DFT results

Compound; Space group; System; Functional; Remark; Distance from Mo to Si (the 4th nearest Si among the neighbors of Mo and of its starting site) [Å]; Stretching force constant between Mo and Si (the 4th nearest Si among the neighbors of Mo and of its starting site) [eV/Å²]
4H-SiC; P63mc; Mo on C's site, 4H polytype, hexagonal (h) C site, neutral, Mo relaxed off the site, like an interstitial beside a vacancy; hybrid DFT (HSE06); from a small supercell, whose images affect the defect strongly; 2.68; 0.9